First-principles data

gas-phase reaction Ti(NMe2)3(OiPr) → Ti(NMe2)2(OiPr) + NMe2 / PBE0-D3(BJ) / Ti-N bond length to the leaving ligand in the reactant: 1.899 Å / sum of Wiberg-Mayer bond orders to the leaving ligand: 0.96 / reciprocal of the compliance constant of the bond that breaks: 307 N/m / Q_Bader(L), L = leaving ligand, reactant geometry: -0.52 e / vertical electronic dissociation energy (unrelaxed fragments): 352 kJ/mol
the gas-phase reaction Ti(NCO)(OMe)3 → Ti(OMe)3 + NCO / PBE0-D3(BJ) / Ti-N bond length to the leaving ligand in the reactant: 1.926 Å / sum of Wiberg-Mayer bond orders to the leaving ligand: 0.73 / reciprocal of the compliance constant of the bond that breaks: 287 N/m / Q_Bader(L), L = leaving ligand, reactant geometry: -0.69 e / vertical electronic dissociation energy (unrelaxed fragments): 478 kJ/mol
gas-phase reaction TiCp(NH2)3 → TiCp(NH2)2 + NH2 / PBE0-D3(BJ) / Ti-N bond length to the leaving ligand in the reactant: 1.907 Å / sum of Wiberg-Mayer bond orders to the leaving ligand: 1.04 / reciprocal of the compliance constant of the bond that breaks: 302 N/m / Q_Bader(L), L = leaving ligand, reactant geometry: -0.54 e / vertical electronic dissociation energy (unrelaxed fragments): 370 kJ/mol
the gas-phase reaction Ti(NMe2)(OiPr)3 → Ti(OiPr)3 + NMe2 / PBE0-D3(BJ) / Ti-N bond length to the leaving ligand in the reactant: 1.888 Å / sum of Wiberg-Mayer bond orders to the leaving ligand: 1.00 / reciprocal of the compliance constant of the bond that breaks: 328 N/m / Q_Bader(L), L = leaving ligand, reactant geometry: -0.49 e / vertical electronic dissociation energy (unrelaxed fragments): 344 kJ/mol
the gas-phase reaction TiCp2(NH2)2 → TiCp2(NH2) + NH2 / PBE0-D3(BJ) / Ti-N bond length to the leaving ligand in the reactant: 1.958 Å / sum of Wiberg-Mayer bond orders to the leaving ligand: 0.95 / reciprocal of the compliance constant of the bond that breaks: 188 N/m / Q_Bader(L), L = leaving ligand, reactant geometry: -0.56 e / vertical electronic dissociation energy (unrelaxed fragments): 291 kJ/mol
gas-phase reaction TiCp2(NEt2)2 → TiCp2(NEt2) + NEt2 / PBE0-D3(BJ) / Ti-N bond length to the leaving ligand in the reactant: 1.980 Å / sum of Wiberg-Mayer bond orders to the leaving ligand: 0.93 / reciprocal of the compliance constant of the bond that breaks: 202 N/m / Q_Bader(L), L = leaving ligand, reactant geometry: -0.50 e / vertical electronic dissociation energy (unrelaxed fragments): 261 kJ/mol
the gas-phase reaction Ti(C5Me5)(NEtMe)3 → Ti(C5Me5)(NEtMe)2 + NEtMe / PBE0-D3(BJ) / Ti-N bond length to the leaving ligand in the reactant: 1.930 Å / sum of Wiberg-Mayer bond orders to the leaving ligand: 0.98 / reciprocal of the compliance constant of the bond that breaks: 268 N/m / Q_Bader(L), L = leaving ligand, reactant geometry: -0.51 e / vertical electronic dissociation energy (unrelaxed fragments): 329 kJ/mol
gas-phase reaction Ti(NMe2)4(NMe3) → Ti(NMe2)4 + NMe3 / PBE0-D3(BJ) (remark: a ligand is only loosely held) / Ti-N bond length to the leaving ligand in the reactant: 4.472 Å / sum of Wiberg-Mayer bond orders to the leaving ligand: 0.00 / Q_Bader(L), L = leaving ligand, reactant geometry: 0.00 e / vertical electronic dissociation energy (unrelaxed fragments): 26 kJ/mol
gas-phase reaction Ti(NMe2)3(NEt2) → Ti(NMe2)3 + NEt2 / PBE0-D3(BJ) / Ti-N bond length to the leaving ligand in the reactant: 1.900 Å / sum of Wiberg-Mayer bond orders to the leaving ligand: 0.96 / reciprocal of the compliance constant of the bond that breaks: 300 N/m / Q_Bader(L), L = leaving ligand, reactant geometry: -0.52 e / vertical electronic dissociation energy (unrelaxed fragments): 370 kJ/mol
the gas-phase reaction Ti(NEt2)4 → Ti(NEt2)3 + NEt2 / PBE0-D3(BJ) / Ti-N bond length to the leaving ligand in the reactant: 1.918 Å / sum of Wiberg-Mayer bond orders to the leaving ligand: 0.95 / reciprocal of the compliance constant of the bond that breaks: 285 N/m / Q_Bader(L), L = leaving ligand, reactant geometry: -0.54 e / vertical electronic dissociation energy (unrelaxed fragments): 362 kJ/mol
gas-phase reaction Ti(MeCp)(NEt2)3 → Ti(MeCp)(NEt2)2 + NEt2 / PBE0-D3(BJ) / Ti-N bond length to the leaving ligand in the reactant: 1.939 Å / sum of Wiberg-Mayer bond orders to the leaving ligand: 0.93 / reciprocal of the compliance constant of the bond that breaks: 262 N/m / Q_Bader(L), L = leaving ligand, reactant geometry: -0.54 e / vertical electronic dissociation energy (unrelaxed fragments): 336 kJ/mol
gas-phase reaction Ti(NHtBu)(NMe2)3 → Ti(NMe2)3 + NHtBu / PBE0-D3(BJ) / Ti-N bond length to the leaving ligand in the reactant: 1.903 Å / sum of Wiberg-Mayer bond orders to the leaving ligand: 1.00 / reciprocal of the compliance constant of the bond that breaks: 294 N/m / Q_Bader(L), L = leaving ligand, reactant geometry: -0.53 e / vertical electronic dissociation energy (unrelaxed fragments): 385 kJ/mol
gas-phase reaction TiF(NMe2)3 → TiF(NMe2)2 + NMe2 / PBE0-D3(BJ) / Ti-N bond length to the leaving ligand in the reactant: 1.882 Å / sum of Wiberg-Mayer bond orders to the leaving ligand: 1.01 / reciprocal of the compliance constant of the bond that breaks: 326 N/m / Q_Bader(L), L = leaving ligand, reactant geometry: -0.48 e / vertical electronic dissociation energy (unrelaxed fragments): 355 kJ/mol
the gas-phase reaction Ti(NMe2)(OH)3 → Ti(OH)3 + NMe2 / PBE0-D3(BJ) / Ti-N bond length to the leaving ligand in the reactant: 1.874 Å / sum of Wiberg-Mayer bond orders to the leaving ligand: 1.04 / reciprocal of the compliance constant of the bond that breaks: 344 N/m / Q_Bader(L), L = leaving ligand, reactant geometry: -0.46 e / vertical electronic dissociation energy (unrelaxed fragments): 338 kJ/mol
the gas-phase reaction Ti(NEtMe)4 → Ti(NEtMe)3 + NEtMe / PBE0-D3(BJ) / Ti-N bond length to the leaving ligand in the reactant: 1.906 Å / sum of Wiberg-Mayer bond orders to the leaving ligand: 0.94 / reciprocal of the compliance constant of the bond that breaks: 295 N/m / Q_Bader(L), L = leaving ligand, reactant geometry: -0.54 e / vertical electronic dissociation energy (unrelaxed fragments): 367 kJ/mol
gas-phase reaction TiCp(NMe2)3 → TiCp(NMe2)2 + NMe2 / PBE0-D3(BJ) / Ti-N bond length to the leaving ligand in the reactant: 1.922 Å / sum of Wiberg-Mayer bond orders to the leaving ligand: 0.99 / reciprocal of the compliance constant of the bond that breaks: 280 N/m / Q_Bader(L), L = leaving ligand, reactant geometry: -0.51 e / vertical electronic dissociation energy (unrelaxed fragments): 318 kJ/mol